First-principles data

ZrTi2Si2 (P4/mbm), -3% uniaxial strain along [001] by r2SCAN → average Poisson strain 0.702 %